Computed values

With r²SCAN+U, we obtain for LuWO4 (P2/c) a K0 of 177 GPa.